Calculations on Fe2WGa [Fm-3m] with r2SCAN meta-GGA yield a Fe 3d PDOS per atom integrated over occupied states of 6.8, a mean energy of the filled iron 3d states measured from the Fermi level of -2.60 eV, a W 5d PDOS per atom integrated over occupied states of 5.0, a mean energy of the filled tungsten 5d states measured from the Fermi level of -3.37 eV, a Ga 4s PDOS per atom integrated over occupied states of 1.1 and a mean energy of the filled gallium 4s states measured from the Fermi level of -8.35 eV.